SrRu3O12 (R3c), 99Ru Mössbauer spectroscopy; r2SCAN; isomer shift against Ru metal (Ru): 0.86 mm/s; quadrupole coupling (Ru): -0.77 mm/s; field gradient Vzz (Ru): -9.90 ×10²¹ V/m²; field gradient's asymmetry (Ru): 0.46
HfFeRuAl (F-43m), 99Ru Mössbauer spectroscopy; r2SCAN; isomer shift against Ru metal (Ru): -0.20 mm/s; quadrupole coupling (Ru): 0.01 mm/s; field gradient Vzz (Ru): 0.077 ×10²¹ V/m²; field gradient's asymmetry (Ru): 0.00
BaRu2Ga3 (Cmcm), 99Ru Mössbauer spectroscopy; r2SCAN; isomer shift against Ru metal (Ru): -0.40 mm/s; quadrupole coupling (Ru): -0.73 mm/s; field gradient Vzz (Ru): -9.48 ×10²¹ V/m²; field gradient's asymmetry (Ru): 0.39
Fe4RuIr3 (I4/mmm), 99Ru Mössbauer spectroscopy; r2SCAN; isomer shift against Ru metal (Ru): -0.24 mm/s; quadrupole coupling (Ru): 0.01 mm/s; field gradient Vzz (Ru): 0.093 ×10²¹ V/m²; field gradient's asymmetry (Ru): 0.00
Ba3NiRuIrO9 (P-3m1), 99Ru Mössbauer spectroscopy; r2SCAN; isomer shift against Ru metal (Ru): -0.02 mm/s; quadrupole coupling (Ru): -0.05 mm/s; field gradient Vzz (Ru): -0.69 ×10²¹ V/m²; field gradient's asymmetry (Ru): 0.00
InRuF6 (C2/m), 99Ru Mössbauer spectrum; r2SCAN+rVV10; isomer shift against Ru metal (Ru): -0.74 mm/s; quadrupole coupling (Ru): -1.27 mm/s; field gradient Vzz (Ru): -16.4 ×10²¹ V/m²; field gradient's asymmetry (Ru): 0.18
NbMnRuZn (F-43m), 99Ru Mössbauer spectroscopy; r2SCAN; isomer shift against Ru metal (Ru): -0.15 mm/s; quadrupole coupling (Ru): -0.09 mm/s; field gradient Vzz (Ru): -1.10 ×10²¹ V/m²; field gradient's asymmetry (Ru): 0.00
ordered Na1.5Li0.5RuO3 (C2/m), 99Ru Mössbauer spectroscopy; r2SCAN; isomer shift against Ru metal (Ru): -0.28 mm/s; quadrupole coupling (Ru): 0.77 mm/s; field gradient Vzz (Ru): 10.0 ×10²¹ V/m²; field gradient's asymmetry (Ru): 0.04
V2RuRh3 (P2/m), 99Ru Mössbauer spectrum; r2SCAN; isomer shift against Ru metal (Ru): 0.00 mm/s; quadrupole coupling (Ru): -0.24 mm/s; field gradient Vzz (Ru): -3.16 ×10²¹ V/m²; field gradient's asymmetry (Ru): 0.54
ScNbRuRh (F-43m), 99Ru Mössbauer spectrum; r2SCAN; isomer shift against Ru metal (Ru): 0.03 mm/s; quadrupole coupling (Ru): 0.00 mm/s
Nb2MnRu3 (P63/mmc), 99Ru Mössbauer spectrum; r2SCAN; isomer shift against Ru metal (Ru): 0.19 mm/s; quadrupole coupling (Ru): -0.29 mm/s; field gradient Vzz (Ru): -3.81 ×10²¹ V/m²
BaRu(AsO4)2 (P-3), 99Ru Mössbauer spectrum; r2SCAN; isomer shift against Ru metal (Ru): -0.27 mm/s; quadrupole coupling (Ru): 1.49 mm/s; field gradient Vzz (Ru): 19.2 ×10²¹ V/m²; field gradient's asymmetry (Ru): 0.48